Computed values

With r²SCAN, we obtain for orthorhombic BeThN<sub>2</sub> (space group Cmcm) a magnetic moment of 0.00 μB per atom.